Calculated properties

| Formula | System | Theory | Net spin on the atom (in its Voronoi cell) [electrons] |
|---|---|---|---|
| hafnon (HfSiO₄) | Si–Si complex (Si_Hf–Si_Hf), charge +2, spin 1, about C1 symmetry, nucleus: Si with 4 O at 1.60 to 1.71 Å, part of the defect, 7.06 Å from the atom with the most spin | r2SCAN on HSE06 geometries | 0.000 |